Simulation summary

Within hybrid DFT (HSE06), La3Y13O24 (P1) is found to have a calculated band gap of 5.34 eV.
Within hybrid DFT (HSE06), CsOsO4 (cesium osmium oxide) (I4_1/a) is found to have a calculated band gap of 1.84 eV.
Within r2SCAN+rVV10, LiMnUSe4 (lithium manganese uranium selenide) (Imma) is found to have a calculated band gap of 0.00 eV.
Within hybrid DFT (HSE06), KLaPdO3 (potassium lanthanum palladium oxide) (C2/m) is found to have a calculated band gap of 2.17 eV.
Hf3NiPdAuAl3 (P-6) was studied in DFT (r2SCAN), where its calculated band gap equals 0.00 eV.
KNaPu2Br8 (potassium sodium plutonium bromide) (P2/m) was studied in hybrid DFT (HSE06), where its calculated band gap equals 3.44 eV.
Within DFT (r2SCAN), Ca2PtAlO6 (calcium platinum aluminum oxide) (P2_1/c) is found to have a calculated band gap of 0.00 eV.
TlPt(PO4)2 (R-3) was studied in hybrid DFT (HSE06), where its calculated band gap equals 0.00 eV.